Crystal	Symmetry	Case	Functional	Remark	Step dipole moment per period (positive if it lowers the work function) [D]
cobalt metal	Fm-3m, #225	type-B ledge (close-packed, with a triangular microfacet as its riser) on the (111)-oriented surface, unreconstructed, one layer high, from the vicinal (775) surface with terraces 13.4 Å wide	RPBE on rescaled PBEsol geometries	such dipoles came out smaller than the few measured ones	0.204